Simulation summary

We ran HSE on the (10-10) facet of NaGeP (P6_3mc, No. 186) (12.5 Å film) and found that its E_vac − E_VBM is 4.0 eV.